Task: estimate the ωB97M-V//ωB97X-D3(BJ) result for the gas-phase dissociation PdCpH⁺ (rearranged) → PdH + Cp⁺ (remark: not checked against measurements; unsure, as CCSD(T) disagrees).
Answer: dissociation energy D_0 3.91 eV

Q: What does ωB97M-V//ωB97X-D3(BJ) give for the gas-phase dissociation Hf(OMe)4(SMe2)⁺ → Hf(OMe)4 + Me2S⁺ (remark: not checked against measurements)?
A: The dissociation energy D_0 is 1.07 eV.

Q: What does ωB97M-V//ωB97X-D3(BJ) give for the gas-phase dissociation Sn(MeCp)2⁺ (rearranged) → Sn(MeCp)⁺ + MeCp (remark: not checked against measurements)?
A: The dissociation energy D_0 is 0.73 eV.

Task: estimate the ωB97M-V//ωB97X-D3(BJ) result for the gas-phase dissociation Y(allyl)3⁻ → Y(allyl)2 + allyl⁻ (remark: not checked against measurements).
Answer: dissociation energy D_0 3.01 eV

Q: What does ωB97M-V//ωB97X-D3(BJ) give for the gas-phase dissociation MnCp(C2Me2)(CO)⁻ → MnCp(CO)⁻ + MeC≡CMe (C2Me2: 2-butyne) (remark: not checked against measurements; a ground state's spin is unsure; spin-contaminated)?
A: The dissociation energy D_0 is 1.11 eV.

Q: What does ωB97M-V//ωB97X-D3(BJ) give for the gas-phase dissociation W(O)Et4⁺ (rearranged) → WEt4 + O⁺ (remark: not checked against measurements)?
A: The dissociation energy D_0 is 13.24 eV.

Q: What does ωB97M-V//ωB97X-D3(BJ) give for the gas-phase dissociation Zr(OMe)3(OSiMe3)⁻ → Zr(OMe)2(OSiMe3)⁻ + OCH3 (remark: not checked against measurements; the ion is at best metastable)?
A: The dissociation energy D_0 is 4.10 eV.

Task: estimate the ωB97M-V//ωB97X-D3(BJ) result for the gas-phase dissociation Cr(CO)5(OH2)⁺ → Cr(CO)4(OH2) + CO⁺ (remark: not checked against measurements; far from the other functionals; the double hybrid and the other functionals disagree).
Answer: dissociation energy D_0 8.70 eV

Task: estimate the ωB97M-V//ωB97X-D3(BJ) result for the gas-phase dissociation GeMe3(dmp)⁺ (rearranged) → GeMe2(dmp)⁺ + CH3 (dmp: 3-dimethylaminopropyl) (remark: not checked against measurements).
Answer: dissociation energy D_0 0.20 eV

Q: What does ωB97M-V//ωB97X-D3(BJ) give for the gas-phase dissociation WCl5(OtBu)⁺ → WCl5⁺ + OtBu (remark: not checked against measurements; the ion is at best metastable)?
A: The dissociation energy D_0 is 2.18 eV.

Q: What does ωB97M-V//ωB97X-D3(BJ) give for the gas-phase dissociation NiF(iPr-amd)⁺ → NiF⁺ + iPr-amd (iPr-amd: N,N'-diisopropylacetamidinato) (remark: not checked against measurements; a ground state's spin is unsure)?
A: The dissociation energy D_0 is 5.46 eV.

Task: estimate the ωB97M-V//ωB97X-D3(BJ) result for the gas-phase dissociation Zr(NMe2)3(SMe)⁻ → Zr(NMe2)2(SMe)⁻ + NMe2 (remark: not checked against measurements; a ground state's spin is unsure).
Answer: dissociation energy D_0 3.63 eV

Task: estimate the ωB97M-V//ωB97X-D3(BJ) result for the gas-phase dissociation Ti(OMe)4(OMe2)⁻ → Ti(OMe)4⁻ + Me2O (remark: not checked against measurements).
Answer: dissociation energy D_0 0.39 eV

Q: What does ωB97M-V//ωB97X-D3(BJ) give for the gas-phase dissociation Hf(NMe2)3⁺ → Hf(NMe2)2 + NMe2⁺ (rearranged) (remark: not checked against measurements)?
A: The dissociation energy D_0 is 4.16 eV.

Task: estimate the ωB97M-V//ωB97X-D3(BJ) result for the gas-phase dissociation Zr(OMe)3(OSiMe3)⁺ → Zr(OMe)2(OSiMe3)⁺ (rearranged) + OCH3 (remark: not checked against measurements).
Answer: dissociation energy D_0 1.72 eV

Task: estimate the ωB97M-V//ωB97X-D3(BJ) result for the gas-phase dissociation Sn(allyl)Cl3⁺ → SnCl3 + allyl⁺ (remark: not checked against measurements).
Answer: dissociation energy D_0 1.21 eV

Q: What does ωB97M-V//ωB97X-D3(BJ) give for the gas-phase dissociation MnCp(CO)2(NH3)⁺ → MnCp(CO)(NH3) + CO⁺ (remark: not checked against measurements; the double hybrid and the other functionals disagree; a ground state's spin is unsure)?
A: The dissociation energy D_0 is 9.54 eV.

Task: estimate the ωB97M-V//ωB97X-D3(BJ) result for the gas-phase dissociation BMe3(SMe2)⁻ (in loosely held pieces) → BMe2(SMe2)⁻ (as loosely held pieces) + CH3 (remark: not checked against measurements; the ion is at best metastable; a dipole-bound anion wouldn't show in this basis).
Answer: dissociation energy D_0 2.57 eV

Q: What does ωB97M-V//ωB97X-D3(BJ) give for the gas-phase dissociation SbCl2(NEtMe)⁺ → SbCl(NEtMe)⁺ + Cl (remark: not checked against measurements; the ion is at best metastable)?
A: The dissociation energy D_0 is 2.23 eV.

Q: What does ωB97M-V//ωB97X-D3(BJ) give for the gas-phase dissociation Mg(NHMe)(NEtMe)⁻ → Mg(NHMe)⁻ + NEtMe (remark: not checked against measurements)?
A: The dissociation energy D_0 is 2.04 eV.

Q: What does ωB97M-V//ωB97X-D3(BJ) give for the gas-phase dissociation SnCl3(hfac)⁻ → SnCl2(hfac) + Cl⁻ (hfac: hexafluoroacetylacetonato) (remark: not checked against measurements)?
A: The dissociation energy D_0 is 2.70 eV.

Task: estimate the ωB97M-V//ωB97X-D3(BJ) result for the gas-phase dissociation Zr(NMe2)3(OSiH3)⁺ → Zr(NMe2)3⁺ + SiH3O (remark: not checked against measurements).
Answer: dissociation energy D_0 3.96 eV

Q: What does ωB97M-V//ωB97X-D3(BJ) give for the gas-phase dissociation Y(NH2)(NEtMe)2⁺ (rearranged) → Y(NEtMe)2⁺ (rearranged) + NH2 (remark: not checked against measurements)?
A: The dissociation energy D_0 is 2.28 eV.

Q: What does ωB97M-V//ωB97X-D3(BJ) give for the gas-phase dissociation YCp2(SH)⁻ → YCp2⁻ + SH (remark: not checked against measurements; spin-contaminated)?
A: The dissociation energy D_0 is 4.36 eV.

Q: What does ωB97M-V//ωB97X-D3(BJ) give for the gas-phase dissociation Pd(OH)(dmap)⁻ → Pd(dmap)⁻ (rearranged) + OH (dmap: 1-dimethylamino-2-propoxo) (remark: not checked against measurements)?
A: The dissociation energy D_0 is 3.64 eV.

Task: estimate the ωB97M-V//ωB97X-D3(BJ) result for the gas-phase dissociation CoCp(PMe3)⁺ → CoCp⁺ + PMe3 (remark: not checked against measurements).
Answer: dissociation energy D_0 2.80 eV

Task: estimate the ωB97M-V//ωB97X-D3(BJ) result for the gas-phase dissociation Mn(CF3)(CO)4⁻ → Mn(CO)4⁻ + CF3 (remark: not checked against measurements; far from the other functionals; the double hybrid and the other functionals disagree).
Answer: dissociation energy D_0 3.34 eV

Task: estimate the ωB97M-V//ωB97X-D3(BJ) result for the splitting of Mn(SiH3)(CO)5⁺ in vacuum into neutral Mn(SiH3)(CO)4 and the CO cation (remark: not checked against measurements; the double hybrid and the other functionals disagree).
Answer: dissociation energy D_0 7.61 eV

Task: estimate the ωB97M-V//ωB97X-D3(BJ) result for the gas-phase dissociation Mg(EtCp)(OH)⁻ → Mg(OH)⁻ + EtCp (remark: not checked against measurements; the ion is at best metastable).
Answer: dissociation energy D_0 2.28 eV

Q: What does ωB97M-V//ωB97X-D3(BJ) give for the gas-phase dissociation Ru(acac)2(cod)⁻ → Ru(acac)2⁻ + cod (acac: acetylacetonato, cod: 1,5-cyclooctadiene) (remark: not checked against measurements)?
A: The dissociation energy D_0 is 2.06 eV.

Task: estimate the ωB97M-V//ωB97X-D3(BJ) result for the gas-phase dissociation CoCp(CO)(CNMe)⁺ → CoCp(CO)⁺ + CNMe (CNMe: methyl isocyanide) (remark: not checked against measurements; the double hybrid and the other functionals disagree; a ground state's spin is unsure).
Answer: dissociation energy D_0 2.44 eV

Task: estimate the ωB97M-V//ωB97X-D3(BJ) result for the gas-phase dissociation RuH(hfac)(CO)2⁺ → Ru(hfac)(CO)2 + H⁺ (hfac: hexafluoroacetylacetonato) (remark: not checked against measurements).
Answer: dissociation energy D_0 7.31 eV